Calculated properties

According to rev-vdW-DF2 on r²SCAN+rVV10 geometries, one Mg atom on free-standing graphene with a Stone-Wales defect (remark: not checked against measurements) has a barrier to pass through the sheet from where it lands of 5.01 eV. According to HSE06+rVV10 on r²SCAN+rVV10 geometries, single Ag adatom on a free-standing pristine InSe monolayer (remark: not checked against measurements) has a barrier to pass through the sheet from where it lands of 0.88 eV. According to r²SCAN+rVV10, an Hf atom adsorbed on free-standing defective graphene with a tetravacancy, one C and its first-neighbour shell being absent (remark: not checked against measurements; leaving the opening costs more) has a barrier to pass through the sheet from where it lands of 0.14 eV. According to HSE06+rVV10 on r²SCAN+rVV10 geometries, one Y atom on free-standing monolayer 1H-MoTe2 with two Te vacancies, one in each face and as close as they can be (remark: not checked against measurements; a trap on the path costs more to leave; leaving the opening costs more) has a barrier to pass through the sheet from where it lands of 0.62 eV. According to RPBE on r²SCAN+rVV10 geometries, single Al atom on freestanding 1H-phase WS2 monolayer with two S vacancies on opposite faces at nearest sites (remark: not checked against measurements; assumes that the spin changes freely) has a barrier to pass through the sheet from where it lands of 3.39 eV. According to rev-vdW-DF2 on r²SCAN+rVV10 geometries, single Sn atom on free-standing graphene with a six-atom vacancy (one ring removed) whose 6 edge atoms are each terminated by one F (remark: not checked against measurements; a trap on the path costs more to leave; the highest hop lies on one face, not in the crossing) has a barrier to pass through the sheet from where it lands of 0.56 eV. At the r²SCAN+rVV10 level, lone copper atom on a free-standing one-layer h-BN membrane with a 21.8° pentagon/heptagon tilt grain boundary of the N-N bonded type (remark: not checked against measurements) shows a barrier to pass through the sheet from where it lands (from above) of 1.69 eV and a barrier to pass through the sheet from where it lands (from below) of 1.91 eV. At the RPBE on r²SCAN+rVV10 geometries level, one Sb atom on free-standing pristine monolayer 1H-MoSe2 (remark: not checked against measurements; assumes that the spin changes freely) shows a barrier to pass through the sheet from where it lands of 4.86 eV. According to RPBE on r²SCAN+rVV10 geometries, a single Ir adatom on free-standing pristine monolayer h-BN under 6% biaxial tensile strain (remark: not checked against measurements) has a barrier to pass through the sheet from where it lands of 2.71 eV. According to RPBE on r²SCAN+rVV10 geometries, one W atom on free-standing pristine graphene, at 6% biaxial tension (remark: not checked against measurements; assumes that the spin changes freely) has a barrier to pass through the sheet from where it lands of 2.43 eV. At the RPBE on r²SCAN+rVV10 geometries level, one Cu atom on free-standing graphene with a Stone-Wales defect (remark: not checked against measurements) shows a barrier to pass through the sheet from where it lands of 4.72 eV. According to HSE06+rVV10 on r²SCAN+rVV10 geometries, one Mo atom on free-standing pristine monolayer h-BN, at 2% biaxial tension (remark: not checked against measurements; assumes that the spin changes freely) has a barrier to pass through the sheet from where it lands of 5.72 eV. According to HSE06+rVV10 on r²SCAN+rVV10 geometries, a single Y adatom on freestanding graphene with a four-atom hole (one C and its three neighbours) passivated by one H per rim atom (6 rim atoms) (remark: not checked against measurements; leaving the opening costs more) has a barrier to pass through the sheet from where it lands of 0.41 eV. At the rev-vdW-DF2 on r²SCAN+rVV10 geometries level, Mo adatom on free-standing 1H-WS2 monolayer with a WS_3 vacancy cut from the upper face, one W removed with three of its S neighbours (remark: not checked against measurements; the top is a crossing of two electronic states; assumes that the spin changes freely; leaving the opening costs more) shows a barrier to pass through the sheet from where it lands (from above) of 0.13 eV, a barrier to pass through the sheet from where it lands (from below) of 0.97 eV and a barrier to pass through the sheet from its deepest site of 0.99 eV. At the r²SCAN+rVV10 level, one Mn atom on free-standing graphene with a single C vacancy (remark: not checked against measurements; leaving the opening costs more) shows a barrier to pass through the sheet from where it lands of 2.81 eV. According to HSE06+rVV10 on r²SCAN+rVV10 geometries, one Ti atom on free-standing monolayer GaSe with one Se vacancy in the upper face (remark: not checked against measurements; may not be converged; a trap on the path costs more to leave; from below, a trap on the path costs more to leave; leaving the opening costs more) has a barrier to pass through the sheet from where it lands (from above) of 1.29 eV and a barrier to pass through the sheet from where it lands (from below) of 0.14 eV.